Simulation summary

Task: estimate the HSE06 on r²SCAN geometries result for an O atom (bonded to 1 In and 3 Zn; 3.89 Å from the defect) at an O vacancy holding two H (charge +2; as one H on metal and a hydroxyl; the missing O was bonded to 2 In and 2 Zn; nearest metals In at 2.1 Å, In at 2.1 Å, Zn at 2.2 Å, Zn at 2.5 Å and Ga at 3.4 Å) in a-InGaZnO4 (cooling rate 3 K/ps) (remark: such values missed their lab check; a learned potential made the glass).
Answer: ¹⁷O C_Q -3.02 MHz

Task: estimate the LAK on r²SCAN geometries result for an In atom (bonded to 6 O; 3.66 Å from the defect) at an O vacancy holding one H (charge +1; as H on metal; the missing O was bonded to 2 In and 1 Ga; nearest metals Ga at 1.9 Å, In at 2.1 Å, In at 2.7 Å, In at 3.3 Å and In at 3.5 Å) in amorphous In-Ga oxide (In:Ga = 2:1) (remark: such values missed their lab check, which had only other elements; a learned potential made the glass).
Answer: ¹¹⁵In NQCC (C_Q) 237 MHz

Task: estimate the DD-PBE0 + transition-state theory with r²SCAN prefactors result for interstitial hydrogen in amorphous indium germanium oxide (In:Ge = 5:1) (simulation cell of 155 atoms, sample ID 3) (remark: a learned potential made the glass; the activation energy is too high, to judge by measurements on In-Ga-Zn oxides).
Answer: common logarithm of the defect's diffusion coefficient in cm² s⁻¹, charge state +1, 100 °C -17.5, common logarithm of the defect's diffusion coefficient in cm² s⁻¹, charge state +1, 200 °C -14.0, common logarithm of the defect's diffusion coefficient in cm² s⁻¹, charge state +1, 300 °C -11.8 and common logarithm of the defect's diffusion coefficient in cm² s⁻¹, charge state +1, 400 °C -10.2

Task: estimate the HSE06 (partly with r²SCAN force constants) + T-matrix and Boltzmann transport result for the Au(Ga) defect in ZB gallium monoarsenide (neutral defect with 2 unpaired electrons) (remark: the same calculation in r2SCAN missed its lab check; leaves out scattering by the defect's spin or reorientation; rough, as its electronic state depends on the k-points).
Answer: lattice thermal conductivity at room temperature for a defect concentration of 1 × 10¹⁷ cm⁻³ 45.7 W m-1 K-1, lattice thermal conductivity κL (300 K, 1e18 defects/cm³) 42.7 W m-1 K-1, phonon contribution to the thermal conductivity at room temperature with 1 × 10¹⁹ defects per cm³ 32.8 W m-1 K-1, phonon thermal conductivity at room temperature and a defect density of 1 × 10²⁰ cm⁻³ 16.9 W m-1 K-1 and lattice part of the thermal conductivity at room temperature with 1 × 10²¹ defects per cm³ 5.25 W m-1 K-1